formula	case	method	remark	result
hydroxylated α-cristobalite SiO₂(101) (4.9 OH/nm², single silanols)	etch step (*NH)SiF3 + H2O(g) → *NH2 + SiF3(OH)(g) (H2O breaking the last Si-N back bond), in-plane cell area of 1.63 nm²	transition-state theory on RPBE//r2SCAN+rVV10	r2SCAN+rVV10 missed its lab check on barriers; the reference surface relaxed to a lower form	log10 of the reaction rate per free site in s⁻¹ from the gas phase at 1 Torr and 25 °C -14.9; log10 of the reaction rate per free site in s⁻¹ from the gas phase at 1 Torr and 250 °C -7.8; log10 of the reaction rate per free site in s⁻¹ from the gas phase at 1 Torr and 600 °C -4.0
Ge(111) with every top Ge atom bearing a single F	etch step (*Ge)2GeF2 + Cl2(g) → (*Ge)GeClF2 + *GeCl (Cl2 breaking the Ge-Ge back bond; once the site has reacted with 1 F2), cell area 1.25 nm²	transition-state theory on r2SCAN+rVV10	this method missed its lab check on barriers; a lower path may exist; an adsorbed atom starts beneath the surface	log10 of the reaction rate per free site (s⁻¹) from the gas at 1 Torr and 25 °C -5.2; log10 of the reaction rate per free site (s⁻¹) from the gas at 1 Torr and 250 °C -1.9; log10 of the reaction rate per free site (s⁻¹) from the gas at 1 Torr and 600 °C 0.0; lg(k/s⁻¹) at 25 °C, reactant already adsorbed 1.0; lg(k/s⁻¹) at 250 °C, reactant already adsorbed 5.8; lg(k/s⁻¹) at 600 °C, reactant already adsorbed 8.3
H-covered Si(110) with one adatom bound to each topmost Si	etch step (*Si)(*SiH)2SiI + HI(g) → (*SiH)2SiI2 + *SiH (HI breaking the Si-Si back bond), in-plane cell area of 1.25 nm²	transition-state theory on HSE06-D3(BJ)//r2SCAN+rVV10	r2SCAN+rVV10 missed its lab check on barriers	log10 of the reaction rate per free site in s⁻¹ from the gas phase at 1 Torr and 25 °C -34.3; log10 of the reaction rate per free site in s⁻¹ from the gas phase at 1 Torr and 250 °C -18.2; log10 of the reaction rate per free site in s⁻¹ from the gas phase at 1 Torr and 600 °C -9.5; log10 of the rate constant in s⁻¹ for passage from the adsorbed state through the TS at 25 °C -28.9; log10 of the rate constant in s⁻¹ for passage from the adsorbed state through the TS at 250 °C -11.2; log10 of the rate constant in s⁻¹ for passage from the adsorbed state through the TS at 600 °C -1.7